Computed values

CoPdNi3 (Cm), (010) surface, 6.4 Å film / DFT-PBEsol / net magnetic moment μ 0.88 μB per atom
NiO2Rb3(100) surface (P4_2/mnm, no. 136), 9.3 Å thick film / DFT-r2SCAN (remark: doubtful) / net magnetic moment μ 0.22 μB per atom
Co3FeNi3 (P6_3/m, no. 176) / DFT-PBEsol / net magnetic moment μ 1.34 μB per atom
CrH6Rb3 (Fm-3m, no. 225) / DFT-HSE06 / net magnetic moment μ 0.30 μB per atom